PBEsol run on Ta2OsIr2NiZn2 (space group C2, monoclinic) (remark: doubtful) finished: relative energy E_rel (reference: P-4m2 ordering) = 6.814 meV atom⁻¹